Crystal & Symmetry & Functional & Magnetic moment per atom [μB per atom] \\
\hline
tetragonal Sr$_2$PtH$_6$ & I4/mmm, No. 139 & DFT (r2SCAN) & 0.0 \\